Computed values

r2SCAN+U run on InNiO3 in Cmcm finished: formation energy = -1.35 eV/atom
r2SCAN meta-GGA run on CuLaS2(01-11) surface in P3m1 (remark: may be polar) finished: surface energy = 0.40 J/m2